First-principles data

formula	space group	system	theory	remark	result
SiHF3 on Rh(211)	-	-	r2SCAN+rVV10//rev-vdW-DF2	the same calculation in rev-vdW-DF2 missed its lab check; some starts fell apart, so it may be short-lived; the slab's lower magnetic state isn't used	energy of adsorption (negative = exothermic) -0.37 eV; reaction energy to form it from the gases HF, SiH4 and H2 -4.53 eV
aluminum-doped 3C-SiC (F-43m) with [Al_Si] = 7.6×10²⁰ cm⁻³ (1.56% of that sublattice)	-	periodic dopants in the neutral charge state, lattice vectors of the r2SCAN-relaxed undoped host, spin-orbit effects omitted	r²SCAN	not checked against measurements	ratio of doped to pristine band group velocity at the Fermi level, with supercell folding corrected for 0.91; Bloch character of the unfolded band at the Fermi energy 85 %; relative Al weight in the band's Fermi-surface states 2.2 %; projection of the pristine host band onto the atom the dopant replaces, at the Fermi surface 0.4 %
purple plague (AuAl2)	Fm-3m, cubic	C_i, in 1 bar CH4 + 1 bar H2, provided no compound precipitates	PBEsol on rescaled r2SCAN geometries	not checked against measurements	log10 of the equilibrium concentration of dissolved C in atoms per host atom at 100 °C -51.5; log10 of the equilibrium concentration of dissolved C in atoms per host atom at 400 °C -26.1; log10 of the equilibrium concentration of dissolved C in atoms per host atom at 800 °C -14.0
the reaction BH2N(C(CH3)(NCH3))(CH3)* → BHN(C(CH3)(NCH3))(CH3)* + H* on Ni(111)	-	-	optB88-vdW//rev-vdW-DF2	the same calculation in rev-vdW-DF2 missed its lab check	ETS − EIS, with the adsorbed reactant as initial state 0.24 eV; TS energy vs. gas-phase reactant -2.06 eV
titanium disilicide (TiSi2)	Fddd, orthorhombic	free-standing 0.79 nm diameter [001] nanowire, a shortest and c longest, Ti10Si20 per period, 30 atoms in total	PBEsol on rescaled r2SCAN geometries	partly reconstructed from the ideal cut	N(EF) (with broadening, EF within the gap) 0.170 states/(eV atom)
a-InGaZnO4 cooled at a rate of 3 × 10¹² K/s	-	O atom (bonded to 3 In and 1 Zn; 3.26 Å from the defect) at interstitial H (charge +1; as a hydroxyl; nearest metals In at 2.3 Å, Zn at 2.4 Å, Zn at 2.4 Å, Ga at 2.7 Å and In at 2.8 Å)	HSE06 on r2SCAN geometries	such values missed their lab check; a learned potential made the glass; includes a lasting rearrangement of the glass; the sign means little, as η is near 1	oxygen-17 quadrupolar coupling C_Q -1.59 MHz
dehydrated amorphous SiO2 surface exposing strained silicon atoms and bearing 1.4 free OH groups per square nanometer	-	C atom (bonded to 3 H and N; one of 4 alike) of intact adsorbed SiMe2(NMe2)2, surface coverage 0.69 nm⁻²	HSE06 ΔSCF on r2SCAN+rVV10 geometries	not checked against measurements; one small patch, and a learned potential made the glass; the surface is metastable, as it has a lower form	C 1s binding energy shift relative to C bonded to 3 H and one N in gas-phase SiMe2(NMe2)2 0.89 eV
(100)-oriented TiO2/ZrO2 superlattice in the rutile structure	-	2 and 1 cation planes in turn, stress-free, space group Pnn2, the ideal rutile cell's axes, single domain at 0 K and fixed strain	r2SCAN+rVV10 with PBEsol's Born charges and ε∞	this method missed its lab check; the rutile cell can't hold a distortion that may lower it; the cell is polar, so this may be a frozen ferroelectric's response; undoped rutile TiO2 comes out much too soft	dielectric constant perpendicular to the layers from a finite difference between ±1 MV/cm 58.6; field-induced out-of-plane polarization at 1 MV/cm 5.10 μC/cm²; energy storage density at 1 MV/cm perpendicular to the layers 2.53 J/cm³
gas-phase reaction Mg(NH2)2 → Mg(NH2) + NH2	-	-	PBE0-D3(BJ)	not checked against measurements	BDE at 298 K 331.8 kJ/mol; reaction entropy at 298 K and 1 bar 147 J/(mol K)
Mn_2 on TiN(111):NH, with NH in all sites of the next N layer	-	lowest-energy non-flat-lying structure	r2SCAN+rVV10	an idealized termination	d_min(Mn-Mn) in the cluster 2.55 angstrom; shortest bond length to surface N 2.04 angstrom; cluster charge by Bader (QTAIM) partitioning 0.87 e; ms of the cluster (Hirshfeld, net) 0.2 μ_B; cluster adhesion energy referenced to the unrelaxed gas-phase cluster in its supported shape (positive means bound) 2.82 eV
indium nitride (InN)	P6_3mc, hexagonal	Tl on In's site at the inversion domain boundary of the type IDB* on (10-10), in the q = 0 charge state	r²SCAN	-	Bader charge on Tl at the site closest to the fault plane 1.13 e; nearest-neighbor distance of Tl on the site nearest the fault plane 2.221 angstrom; Q_Bader(Tl), far from the fault 1.13 e; Tl nearest-neighbour distance far from the fault plane 2.242 angstrom; relaxation volume far from the fault 3.8 Å^3
clean Si-Co-Si trilayer-terminated CoSi2(111)	-	surface Co atom (bonded to 6 Si, and to C and Al of the adsorbate; 0.1 Å below the adsorbate-free surface's top heavy atom) beside intact adsorbed AlMe3, surface coverage 0.91 nm⁻²	r2SCAN ΔSCF on r2SCAN+rVV10 geometries	its lab check passed, but had no case like this; at best metastable, as a reacted form is lower	binding energy offset of the cobalt 2p3/2 photoemission peak from the substrate's own peak -0.16 eV; Co 2p3/2 initial-state shift vs. the substrate line 0.09 eV; Co 2p3/2 final-state shift vs. the substrate line -0.25 eV
IrAl3	P6_3/mmc, hexagonal	single-crystalline, (0001) top surface, I ∥ [11-20], specularity parameter p = 0 at all surfaces	r2SCAN + a Boltzmann size-effect model	not checked against measurements; its bulk resistivity comes from a calculation that missed its lab check; the lattice has imaginary phonons at 295 K in one or more functionals	295 K resistivity of a square nanowire, 5 nm × 5 nm cross-section 113 μΩ-cm; 295 K resistivity of a square nanowire, 10 nm × 10 nm cross-section 70.5 μΩ-cm; 295 K resistivity of a square nanowire, 20 nm × 20 nm cross-section 47.3 μΩ-cm
amorphous In-Ga-Zn oxide (In:Ga:Zn = 2:1:2)	-	O atom (bonded to 1 In and 3 Zn; 2.82 Å from the defect) at interstitial H (charge +1; as a hydroxyl; nearest metals In at 2.6 Å, In at 2.7 Å, Zn at 2.7 Å, Zn at 2.8 Å and Zn at 3.0 Å)	r²SCAN	such values missed their lab check; a learned potential made the glass	oxygen-17 quadrupolar coupling C_Q -3.15 MHz; asymmetry parameter η of the electric field gradient tensor 0.09
perovskite SmAlO3	-	stress-free, space group Pnma, pseudocubic axes a ≤ b ≤ c, single domain at 0 K and fixed strain	r2SCAN+rVV10 with PBEsol's Born charges and ε∞	-	εs along a 18.4; total (electronic + ionic) dielectric constant along b 20.3; static relative permittivity along the c axis 20.3
the gas-phase ion-pair formation e⁻ + RuF5 → RuF4⁺ + F⁻ + e⁻	-	-	PBE0-D3(BJ)//ωB97X-D3(BJ)	not checked against measurements; a ground state's spin is unsure	thermodynamic threshold (T = 0 K) 10.94 eV
niobium (Nb)	Im-3m, cubic	pure shear stress on the (123) plane in the [11-1] direction	GGA-PBEsol	-	Cauchy shear stress τ under 17.5% shear deformation 7.42 GPa; Cauchy shear stress τ under 21% shear deformation 8.93 GPa; Cauchy shear stress τ under 24.5% shear deformation 9.92 GPa; Cauchy shear stress τ under 26.2% shear deformation 9.99 GPa; Cauchy shear stress τ under 27.1% shear deformation 9.89 GPa; Cauchy shear stress τ under 28% shear deformation 9.20 GPa
HBr adsorbed on fluorinated wurtzite ZnO(10-10), with 11.9 F per nm²	-	coverage 0.75 per nm², intact	RPBE-D3//r2SCAN+rVV10	not checked against measurements; the surface is metastable, as it has a lower form; at best metastable, as a reacted form is lower in r2SCAN+rVV10	adsorption energy, defined as E(adsorbate/surface) − E(surface) − E(free adsorbate) -0.25 eV
HfO2	Pca21	Pd migration by the interstitial mechanism, path: the lowest for long-range travel along one line, charge +2	GGA-PBEsol	a rival form or path lies close; not checked against measurements	activation volume for migration (positive when the barrier increases with pressure) 5.8 Å^3; strain derivative of the migration barrier for biaxial strain in the (001) plane (tensile positive) -53 meV/%; dE_m/dε (uniaxial stress ∥ [100], tensile ε > 0) -27 meV/%
bare Mo(110)	-	reaction ZnEt2 → C4H9Zn* + H* (by C-H scission; ZnEt2 = diethylzinc) at a full inhibitor layer of (dimethylamino)trimethylsilane (bound by SiMe3(NMe2) → SiC5H14N* + ½ H2; 2.0 per nm²), 1.54 nm² cell, gas at 10 Pa	transition-state theory on optB88-vdW//r2SCAN+rVV10	not checked against measurements; an unconfirmed saddle; other bonds change too; the inhibitors move aside, over an unknown barrier; with estimated vibrations	log10(k_−1/s⁻¹) for the reverse step at 250 °C -5.1
V_O defect in a stack of a-Ta2O5 sandwiched between TiN(001) electrodes, with added O at an areal density of 5.2 nm⁻²	-	site in the amorphous Ta2O5 film with 3 Ta bonds, 8.6 Å from the electrode's outermost plane at interface 1, 8.6×10¹³ cm⁻²	LAK	one site in one model	q at EF of the electrode 2 e; electron transfer to the electrode from the defect (QTAIM/Bader), number of electrons 0.66
bare W(110)	-	HfCl4 adsorbed on a full inhibitor layer of butanal (bound by butanal → C4H7O* + ½ H2; 4.0 per nm²), less one molecule per cell,, 1.48 nm² cell	r2SCAN+rVV10	not checked against measurements	adsorption energy for molecular (undissociated) adsorption, negative if favourable -2.37 eV
wurtzite Al0.75Sc0.25N alloyed with Mg and Ti at 8.33% and 8.33% of the cation sites, respectively	-	fully relaxed, single Al28Sc12Ti4Mg4N48 SQS	r2SCAN+rVV10	this method missed its lab check	squared thickness-mode coupling factor k_t² 21.3 %
Mg-doped wurtzite ZnO with Mg on 50% of cation sites	-	uniform switching path through layered-hexagonal, (0001) film, ε_biax = -2%, one quasirandom Zn24Mg24O48 cell	HSE06 on r2SCAN+rVV10 geometries	-	calculated bandgap energy (at the transition state) 4.19 eV